- zirconium disilicide (Cmcm, orthorhombic), Y diffusing by the vacancy mechanism, on Zr's site, paired with a vacancy of Zr, axes c < a < b: r2SCAN (remark: not checked against measurements) solute-vacancy binding energy (positive if they attract) -0.01 eV